Computed values

Li6TeO6 [#148], ε_biax = +3.6% in the (0001) plane by DFT-PBEsol => electron effective mass m* 0.70 m_e